Calculations on the Lu_{Hf}-N_{O} complex in m-HfO₂ with PBE0 (remark: the host may rearrange around Lu_Hf–N_O(+1)) yield a binding energy Eb (Lu_{Hf}⁻ + N_{O}²⁺ -> (Lu_{Hf}–N_{O})⁺, positive means attraction) of 0.61 eV.